DFT results

Crystal & Symmetry & System & Theory & Theoretical band gap [eV] \\
\hline
Ti2Si3C5 & P3m1 & - & GW (G0W0@PBE) & 1.46 \\
Ba$_2$YPaO$_6$ & No. 225 & at 5 GPa & DFT (PBEsol) & 3.61 \\
Ti3MoSi2C6 & C2 & -1% biaxial strain in the (001) plane & r2SCAN meta-GGA & 0.00 \\
Pb$_2$ZrSnO$_6$ & No. 99 & +0.5% biaxial strain in the (110) plane & DFT (PBEsol) & 2.27 \\